Computed values

Q: What does CHGNet 0.3.0 (machine-learned potential) give for 2H-LiNbS$_{2}$ (-3.6% [11-20] uniaxial strain)?
A: The energy relative to the unstrained cell is 4.528 meV/atom and the uniaxial stress, positive in tension is -2.751 GPa.

Task: estimate the MACE-MPA-0 (machine-learned potential) result for Fe3Co2Ni (space group P4/mmm) (-1% biaxial strain in the (100) plane).
Answer: energy relative to the unstrained cell 1.199 meV/atom and mean in-plane stress, positive in tension -1.575 GPa

Task: estimate the PBEsol result for monoclinic ZrGeSi$_{2}$O$_{8}$ (space group C2) ((100)-plane biaxial strain: -4.5%).
Answer: energy relative to the unstrained cell 6.312 meV/atom and mean in-plane stress, positive in tension -1.152 GPa

Task: estimate the PBE result for quartz-type GaPO$_{4}$ ((0001)-plane biaxial strain: -2%).
Answer: energy relative to the unstrained cell 3.058 meV/atom and mean in-plane stress, positive in tension -1.483 GPa

Q: What does CHGNet 0.3.0 (machine-learned potential) give for rhombohedral Li$_{3}$Ag$_{3}$Sn$_{2}$ (space group R3m) (-0.5% [1-100] uniaxial strain)?
A: The energy relative to the unstrained cell is -0.831 meV/atom and the uniaxial stress, positive in tension is 1.203 GPa.

Q: What does LDA give for monoclinic SnGe$_{3}$Se$_{2}$Te$_{2}$ (space group Pm) (under biaxial strain of -3% in the (001) plane, other dimensions fixed)?
A: The energy relative to the unstrained cell is 19.80 meV/atom and the mean in-plane stress, positive in tension is -4.449 GPa.

Task: estimate the MACE-MPA-0 (machine-learned potential) result for zincblende AlN (+2.4% [111] uniaxial strain).
Answer: energy relative to the unstrained cell 7.301 meV/atom and uniaxial stress, positive in tension 9.160 GPa

Task: estimate the PET-OMAD-S (machine-learned potential) result for monoclinic HfWO$_{5}$ (space group Pm) (+2.4% [001] uniaxial strain).
Answer: energy relative to the unstrained cell 1.739 meV/atom and uniaxial stress, positive in tension 1.746 GPa

Task: estimate the SevenNet-0 (machine-learned potential) result for tetragonal KLaRuO$_{4}$ (space group I4mm) (under biaxial strain of +4.5% in the (001) plane, other dimensions fixed).
Answer: energy relative to the unstrained cell 29.61 meV/atom and mean in-plane stress, positive in tension 6.380 GPa

Q: What does PBE give for orthorhombic LiCuZrS$_{3}$ (space group Cmcm) ((001)-plane biaxial strain: +0.75%)?
A: The energy relative to the unstrained cell is 0.573 meV/atom and the mean in-plane stress, positive in tension is 0.804 GPa.

Q: What does PBE give for monoclinic Pb$_{5}$CdTe$_{6}$ (space group C2/m) (+4.5% [010] uniaxial strain, lateral dimensions fixed)?
A: The energy relative to the unstrained cell is 11.99 meV/atom and the uniaxial stress, positive in tension is 2.257 GPa.

Q: What does MEAM (force field) give for orthorhombic Fe$_{7}$Co$_{5}$Ni$_{2}$ (space group Cmmm) ([100]–[001] shear strain: +2.25%)?
A: The energy relative to the unstrained cell is 2.715 meV/atom and the shear stress is 3.321 GPa.